Computed values

Ge3Sb4O12 (space group No. 220), at 600 K by r²SCAN => frequency at 90% cumulative lattice thermal conductivity 102 cm^-1
lithium nitrate (space group No. 167), at 300 K by r²SCAN => frequency at 50% cumulative lattice thermal conductivity 114 cm^-1
AlNbO4 (space group I41md), at 300 K by r²SCAN => frequency at 50% cumulative lattice thermal conductivity 105 cm^-1, frequency at 90% cumulative lattice thermal conductivity 275 cm^-1
Mo2YCaO8 (space group No. 82), at 600 K by r2SCAN+U => frequency at 50% cumulative lattice thermal conductivity 58 cm^-1, frequency at 90% cumulative lattice thermal conductivity 248 cm^-1